DFT results

SnWMoTiS$_8$ [P$\bar{1}$]; GFN1-xTB (tight binding) (remark: doubtful: the cell and its end members may not have kept one structure); E$_{mix}$ (ref. TiMo$_2$SnS$_8$ and TiW$_2$SnS$_8$, both C2/m) -1.759 meV atom⁻¹
Sc$_4$YN$_5$ [C2/m], tin incorporated on the scandium sublattice (site 2 of 2), 1 in 12; r2SCAN; lattice parameter a 10.78 Å; length of lattice vector b 3.247 Å; unit-cell parameter c 7.967 Å; average of the 6 shortest interatomic distances from the doping site 2.270 Å; lattice volume change on a per-atom basis -0.007 %
WIrO$_5$ [Amm2]; r2SCAN; mean density of states in a window of roughly ±0.4 eV centred on E$_F$ 0.256 states/eV per atom
ordered Ga$_{0.5}$Al$_{0.5}$ [R$\bar{3}$m], tin incorporated on the aluminum sublattice, 1 in 16; PBE; lattice parameter a 2.935 Å; unit-cell parameter c 14.41 Å; average of the 12 shortest interatomic distances from the doping site 3.025 Å; lattice volume change on a per-atom basis 2.539 %